compound & space group & case & functional & remark & result \\
\hline
RaBa & Cmcm, #63 & - & r²SCAN & - & volume per atom 70.3 Å^3/atom \\
TaRuBi & F$\bar{4}$3m, #216 & (311) surface plane & r2SCAN+rVV10 & may be polar & specific surface energy 2.01 J m⁻² \\
BaCaSn2Te2O12 & P-3 & - & r²SCAN & - & r2SCAN phonon thermal conductivity in the a direction at 300 K from Boltzmann transport theory 7.81 W/m-K; κ$_L$ along b at 300 K (r2SCAN, phonon BTE) 7.81 W/m-K; κ$_{ph}$ ∥ c (300 K, BTE, r2SCAN) 2.88 W/m-K; κ-weighted median phonon MFP (r2SCAN, BTE, 300 K) 27.7 nm; isotopically pure average lattice thermal conductivity at 300 K (r2SCAN, BTE) 6.27 W/m-K; 4-phonon to total scattering rate ratio for heat-carrying modes (phonon BTE, r2SCAN, 300 K) 5.6 % \\
HfTaO$_3$N & P2$_1$, #4 & - & HSE & - & electronic part of the relative permittivity (ε$_{el}$) 5.50; lowest optical phonon frequency at Γ 126 cm-1; wavenumber of the highest vibrational mode at the Brillouin zone center with TO–LO splitting 833 cm-1 \\